* CaIr4In2Ge4 in I-42m, 193Ir Mössbauer spectrum: r²SCAN quadrupole splitting (Ir) -2.50 mm/s, field gradient Vzz (Ir) -15.8 ×10²¹ V/m², field gradient's asymmetry (Ir) 0.39
* Mg6IrAu5 in Cmmm, No. 65, 193Ir Mössbauer spectroscopy: r²SCAN quadrupole splitting (Ir) 0.56 mm/s, field gradient Vzz (Ir) 3.36 ×10²¹ V/m², field gradient's asymmetry (Ir) 0.73
* Li4Au2InAl in P-4m2, No. 115, 197Au Mössbauer spectroscopy: r²SCAN quadrupole splitting (Au) 0.42 mm/s, field gradient Vzz (Au) 3.64 ×10²¹ V/m², field gradient's asymmetry (Au) 0.78
* Ta2CuAu in Pmm2, No. 25, 197Au Mössbauer spectroscopy: r²SCAN quadrupole splitting (Au) 1.01 mm/s, field gradient Vzz (Au) 9.38 ×10²¹ V/m², field gradient's asymmetry (Au) 0.29
* Ba2AuZn3 in Fmmm, No. 69, 197Au Mössbauer spectroscopy: r²SCAN quadrupole splitting (Au) 3.18 mm/s, field gradient Vzz (Au) 30.0 ×10²¹ V/m², field gradient's asymmetry (Au) 0.09
* Co2IrSb6 in P-31m, No. 162, 193Ir Mössbauer spectroscopy: r²SCAN quadrupole splitting (Ir) -0.31 mm/s, field gradient Vzz (Ir) -2.04 ×10²¹ V/m², field gradient's asymmetry (Ir) 0.00
* Hf4CoAuP2 in Pm, 197Au Mössbauer spectrum: r²SCAN quadrupole splitting (Au) 3.39 mm/s, field gradient Vzz (Au) 28.2 ×10²¹ V/m², field gradient's asymmetry (Au) 0.93
* Hf4AuInN2 in P-6m2, No. 187, 197Au Mössbauer spectroscopy: r²SCAN quadrupole splitting (Au) -5.74 mm/s, field gradient Vzz (Au) -54.1 ×10²¹ V/m², field gradient's asymmetry (Au) 0.00
* CaIr4B4 in P4_2/nmc, No. 137, 193Ir Mössbauer spectroscopy: r²SCAN quadrupole splitting (Ir) 1.77 mm/s, field gradient Vzz (Ir) 10.5 ×10²¹ V/m², field gradient's asymmetry (Ir) 0.75
* La3MgIr2 in Ibam, 193Ir Mössbauer spectrum: r²SCAN quadrupole splitting (Ir) -3.70 mm/s, field gradient Vzz (Ir) -21.8 ×10²¹ V/m², field gradient's asymmetry (Ir) 0.79
* Pt6AuZn in P4/mmm, 197Au Mössbauer spectrum: r²SCAN quadrupole splitting (Au) 0.11 mm/s, field gradient Vzz (Au) 1.02 ×10²¹ V/m², field gradient's asymmetry (Au) 0.00
* BaNiAuP in P4/nmm, No. 129, 197Au Mössbauer spectroscopy: r²SCAN quadrupole splitting (Au) 4.50 mm/s, field gradient Vzz (Au) 42.4 ×10²¹ V/m², field gradient's asymmetry (Au) 0.00
* BaAgAuZn in R3m, No. 160, 197Au Mössbauer spectroscopy: r²SCAN quadrupole splitting (Au) 2.82 mm/s, field gradient Vzz (Au) 26.6 ×10²¹ V/m², field gradient's asymmetry (Au) 0.00
* Ca4IrZn3 in Pmm2, 193Ir Mössbauer spectrum: r²SCAN quadrupole splitting (Ir) 1.94 mm/s, field gradient Vzz (Ir) 11.4 ×10²¹ V/m², field gradient's asymmetry (Ir) 0.83
* NiIr2F8 in C2/m, No. 12, 193Ir Mössbauer spectroscopy: r²SCAN quadrupole splitting (Ir) -4.24 mm/s, field gradient Vzz (Ir) -25.2 ×10²¹ V/m², field gradient's asymmetry (Ir) 0.75
* CaIrGeSi2 in I4mm, No. 107, 193Ir Mössbauer spectroscopy: r²SCAN quadrupole splitting (Ir) -0.76 mm/s, field gradient Vzz (Ir) -4.91 ×10²¹ V/m², field gradient's asymmetry (Ir) 0.00